TaVN$_2$ in P321
functional: DFT-PBEsol
calculated density: 10.52 g/cm3
nearest-neighbor distance averaged over all atoms: 2.001 angstrom
lattice parameter a: 5.051 angstrom
c-axis length: 5.571 angstrom
mean bond length at the V site for 3-fold coordination: 2.030 angstrom

MgFe2O4 in Fd-3m
functional: DFT-PBEsol
remark: not the ground state; doubtful
calculated density: 4.433 g/cm3
experimental value: density 4.522 g/cm³ (spinel, low-temperature form, X-ray density)

Cs6Y2ScAs3Se3 in P-62m
functional: DFT-PBEsol
calculated density: 3.973 g/cm3
nearest-neighbor distance averaged over all atoms: 3.062 angstrom
lattice parameter a: 8.066 angstrom
c-axis length: 10.99 angstrom
mean bond length at the Y site for 3-fold coordination: 2.743 angstrom
mean bond length at the Sc site for 3-fold coordination: 2.584 angstrom

Si5GeN8 in R-3m
functional: DFT-PBEsol
calculated density: 4.498 g/cm3
nearest-neighbor distance averaged over all atoms: 1.817 angstrom
lattice parameter a: 5.528 angstrom
c-axis length: 13.61 angstrom
mean bond length at the Ge site for 4-fold coordination: 1.952 angstrom
mean bond length at the Si site for 4-fold coordination: 1.845 angstrom

L12 PtAu$_3$ in Pm$\bar{3}$m
functional: DFT-PBE
calculated density: 18.84 g/cm3
nearest-neighbor distance averaged over all atoms: 2.904 angstrom
mean bond length at the Pt site for 12-fold coordination: 2.904 angstrom
mean bond length at the Au site for 12-fold coordination: 2.904 angstrom

ordered Ba$_{0.5}$Sr$_{0.5}$Zr$_{0.5}$Ti$_{0.5}$O$_3$ in Pmmm
functional: DFT-PBEsol
calculated density: 5.738 g/cm3
nearest-neighbor distance averaged over all atoms: 2.161 angstrom
lattice parameter a: 4.075 angstrom
b-axis length: 5.713 angstrom
c-axis length: 5.719 angstrom
mean bond length at the Ba site for 12-fold coordination: 2.879 angstrom

Sr$_2$PrSbO$_6$ in Fm$\bar{3}$m
functional: DFT-PBEsol
calculated density: 5.856 g/cm3
nearest-neighbor distance averaged over all atoms: 2.219 angstrom
lattice parameter a: 8.460 angstrom
mean bond length at the Sr site for 12-fold coordination: 2.994 angstrom
experimental value: Sr2PrSbO6 (tetragonal): density 6.02 g/cm³

HfNb3N4 in Pm-3m
functional: DFT-PBEsol
calculated density: 9.949 g/cm3
nearest-neighbor distance averaged over all atoms: 2.204 angstrom
lattice parameter a: 4.408 angstrom
mean bond length at the Hf site for 6-fold coordination: 2.204 angstrom
mean bond length at the Nb site for 6-fold coordination: 2.204 angstrom

geikielite (MgTiO$_3$) in R$\bar{3}$
functional: DFT-PBEsol
calculated density: 3.912 g/cm3
nearest-neighbor distance averaged over all atoms: 1.901 angstrom
lattice parameter a: 5.050 angstrom
c-axis length: 13.85 angstrom
mean bond length at the Ti site for 6-fold coordination: 1.980 angstrom
experimental value: density 4 g/cm³ (hexagonal, approximate), a = 5.054, c = 13.905 Å (geikielite, powder, 298 K, after cooling from 890 C, X-ray diffraction)

ordered Al$_{0.5}$In$_{0.5}$P$_{0.5}$Sb$_{0.5}$ in Pmm2
functional: DFT-PBEsol
calculated density: 4.533 g/cm3
nearest-neighbor distance averaged over all atoms: 2.522 angstrom
mean bond length at the In site for 4-fold coordination: 2.669 angstrom
mean bond length at the Al site for 4-fold coordination: 2.535 angstrom

Si$_4$CSn$_3$ in Pm
functional: DFT-PBE
calculated density: 4.257 g/cm3
nearest-neighbor distance averaged over all atoms: 2.238 angstrom
mean bond length at the C site for 4-fold coordination: 2.121 angstrom

Hf$_2$CN in P4/mmm
functional: DFT-PBE
calculated density: 13.04 g/cm3
nearest-neighbor distance averaged over all atoms: 2.300 angstrom
mean bond length at the N site for 6-fold coordination: 2.302 angstrom
mean bond length at the C site for 6-fold coordination: 2.302 angstrom

CsK$_2$ScV$_2$O$_8$ in P$\bar{3}$m1
functional: DFT-PBE
calculated density: 3.447 g/cm3
nearest-neighbor distance averaged over all atoms: 2.001 angstrom
lattice parameter a: 5.867 angstrom
c-axis length: 7.853 angstrom
mean bond length at the Cs site for 7-fold coordination: 3.240 angstrom
mean bond length at the K site for 7-fold coordination: 2.930 angstrom

ordered PdTe$_{0.5}$Se$_{0.5}$S in P2$_1$
functional: DFT-PBEsol
calculated density: 6.495 g/cm3
nearest-neighbor distance averaged over all atoms: 2.336 angstrom
lattice parameter a: 5.766 angstrom
b-axis length: 7.323 angstrom
c-axis length: 5.855 angstrom
angle β between the conventional lattice vectors a and c: 90.41 deg

ordered Al$_{0.5}$Ga$_{1.5}$CO in Pm
functional: PBE+D3(BJ)
calculated density: 4.933 g/cm3
nearest-neighbor distance averaged over all atoms: 1.927 angstrom
lattice parameter a: 5.601 angstrom
b-axis length: 3.263 angstrom
c-axis length: 5.736 angstrom
angle β between the conventional lattice vectors a and c: 110.3 deg

Ge$_2$Sb$_2$Te$_5$ in Cm
functional: DFT-PBEsol
calculated density: 6.334 g/cm3
nearest-neighbor distance averaged over all atoms: 2.848 angstrom
lattice parameter a: 13.36 angstrom
b-axis length: 6.010 angstrom
c-axis length: 9.435 angstrom
angle β between the conventional lattice vectors a and c: 134.7 deg
experimental value: Ge2Sb2Te5 (trigonal, P-3m1): density 6.35 g/cm³ (single crystal, X-ray density)

CoCu$_2$Au$_3$In$_6$ in P2/m
functional: DFT-PBE
calculated density: 9.607 g/cm3
nearest-neighbor distance averaged over all atoms: 2.732 angstrom
lattice parameter a: 5.474 angstrom
b-axis length: 9.341 angstrom
c-axis length: 5.618 angstrom
angle β between the conventional lattice vectors a and c: 118.1 deg

SnSSe in P1
functional: DFT-PBEsol
calculated density: 4.384 g/cm3
nearest-neighbor distance averaged over all atoms: 2.460 angstrom
lattice parameter a: 6.567 angstrom
b-axis length: 6.646 angstrom
mean bond length at the Sn site for 4-fold coordination: 2.482 angstrom

HfSn$_3$C$_4$ in P$\bar{4}$3m
functional: DFT-PBE
calculated density: 7.378 g/cm3
nearest-neighbor distance averaged over all atoms: 2.190 angstrom
lattice parameter a: 5.081 angstrom
mean bond length at the Hf site for 4-fold coordination: 2.181 angstrom
mean bond length at the Sn site for 4-fold coordination: 2.206 angstrom

Ge$_2$Sb$_2$Se$_2$Te$_2$S in Cm
functional: DFT-PBE
calculated density: 5.187 g/cm3
nearest-neighbor distance averaged over all atoms: 2.645 angstrom
lattice parameter a: 13.38 angstrom
b-axis length: 5.909 angstrom
c-axis length: 9.243 angstrom
angle β between the conventional lattice vectors a and c: 133.1 deg

Li$_2$BaMgAs$_2$O$_8$ in P$\bar{3}$
functional: DFT-PBEsol
calculated density: 4.457 g/cm3
nearest-neighbor distance averaged over all atoms: 1.858 angstrom
lattice parameter a: 5.196 angstrom
c-axis length: 7.224 angstrom
mean bond length at the As site for 4-fold coordination: 1.715 angstrom

Pb$_3$Cd$_3$SeS$_2$Te$_3$ in Cm
functional: DFT-PBE
calculated density: 7.282 g/cm3
nearest-neighbor distance averaged over all atoms: 2.927 angstrom
lattice parameter a: 7.456 angstrom
b-axis length: 12.90 angstrom
c-axis length: 7.472 angstrom
angle β between the conventional lattice vectors a and c: 109.5 deg

Lu$_4$Ag$_2$LiCuS$_8$ in Cm
functional: DFT-PBEsol
calculated density: 6.319 g/cm3
nearest-neighbor distance averaged over all atoms: 2.424 angstrom
lattice parameter a: 12.64 angstrom
b-axis length: 7.711 angstrom
c-axis length: 9.204 angstrom
angle β between the conventional lattice vectors a and c: 133.3 deg

TlInBi$_2$F$_8$ in Cm
functional: DFT-PBE
calculated density: 5.505 g/cm3
nearest-neighbor distance averaged over all atoms: 2.299 angstrom
lattice parameter a: 8.058 angstrom
b-axis length: 8.123 angstrom
c-axis length: 8.195 angstrom
angle β between the conventional lattice vectors a and c: 90.15 deg